{"formula": "Cs3BiO3", "sg": "P213", "xc": "HSE06 hybrid DFT", "calculated E_g [eV]": 4.21}
{"formula": "Tl4AlBr3Cl4", "sg": "P6_3, no. 173", "case": "(10-10) surface", "xc": "r2SCAN+rVV10", "surface energy σ [J m-2]": 0.14}
{"formula": "BaCdSiSe4", "sg": "I222, no. 23", "case": "(010) surface", "xc": "r2SCAN+rVV10", "electron affinity (semilocal DFT) [eV]": 3.57, "ionisation energy I at the semilocal level [eV]": 5.88}
{"formula": "La10Al2N5", "sg": "P4/mmm, no. 123", "xc": "r2SCAN meta-GGA", "E_form [eV atom⁻¹]": -1.04}
{"formula": "pyrochlore-type Sc2Si2O7", "xc": "HSE06 hybrid DFT", "calculated minimum vertical gap between the valence and conduction bands [eV]": 5.76}
{"formula": "Tl4Sr5O7", "sg": "C2/m, no. 12", "xc": "HSE06 hybrid DFT", "magnetic moment per atom [μB per atom]": 0.00}
{"formula": "Ag8PbMg16CdGa6S32", "sg": "P-42m, no. 111", "xc": "HSE06 hybrid DFT", "calculated E_g [eV]": 1.75}
{"formula": "W3TeO12", "sg": "P1", "xc": "r2SCAN meta-GGA", "volume [Å^3/atom]": 12.6}